According to r²SCAN+rVV10, a surface O atom (bonded to 2 Al, and to B of the adsorbate; accepting an H bond from O; 0.1 Å above the adsorbate-free surface's top heavy atom) beside the adsorbed product of the step O-H* + B2H6 → O-B2H5* + H2 on hydroxylated α-Al2O3(0001) surface with 15.3 bridging OH groups per nm² (adsorption density 0.73 nm⁻²) (remark: the product may have lower forms) has a minimum O–Al bond length of 1.84 angstrom, a maximum O–Al bond length of 2.02 angstrom, a r(O_surf–B_ads) of 1.35 angstrom and a H···A hydrogen-bond length (accepted from O) of 2.25 angstrom.